Calculations on the Zr-Sn compound Zr<sub>3</sub>Sn (space group Pm-3m) with r2SCAN meta-GGA yield an ε<sub>1</sub> at 633 nm of -1.5 and a dielectric loss factor ε″ at 633 nm wavelength of 13.